Within r2SCAN meta-GGA, ZrMo5Ge2 in P-4m2 is found to have a room-temperature resistivity of 29.9 μΩ·cm. Within DFT (PBEsol), AgCuSb2 in Amm2 is found to have a room-temperature resistivity of 14.1 μΩ·cm. Within r2SCAN meta-GGA, Sc2PdAg in P4/mmm is found to have a room-temperature resistivity of 17.2 μΩ·cm. HfTi2B6 in P6/mmm was studied in DFT (PBEsol), where its room-temperature resistivity equals 6.1 μΩ·cm. Within DFT (PBEsol), TiNi2Si in P6_3/mmc is found to have a room-temperature resistivity of 35.5 μΩ·cm. SrMgCuGa in R3m was studied in DFT (PBEsol), where its room-temperature resistivity equals 23.9 μΩ·cm. Nb2B3 in Imm2 (with the lattice vectors of W2B3) was studied in r2SCAN meta-GGA, where its room-temperature resistivity equals 24.2 μΩ·cm. Within DFT (PBEsol), TaVGe2Si2 in C2/m is found to have a room-temperature resistivity of 12.0 μΩ·cm. Within r2SCAN meta-GGA, HfPdAgSi2 in I-4m2 is found to have a room-temperature resistivity of 28.5 μΩ·cm. Cd2ScGe in P4/mmm (with the lattice vectors of Mg2ScGe) was studied in DFT (PBEsol), where its room-temperature resistivity equals 10.5 μΩ·cm. La3Sb2Te in P-3m1 (with the lattice vectors of Y3Sb2Te) was studied in DFT (PBEsol), where its room-temperature resistivity equals 19.2 μΩ·cm. Within DFT (PBEsol), Y3ZnAl3Si2 in P-62m is found to have a room-temperature resistivity of 48.4 μΩ·cm.